Simulation summary

[HSE06] CeAg2Ga [No. 225]: DOS near EF (about ±0.2 eV) = 0.287 states/eV per atom, spin polarization ratio near the Fermi energy = -5.14 %, max. atomic spin moment ms = 0.994 μ_B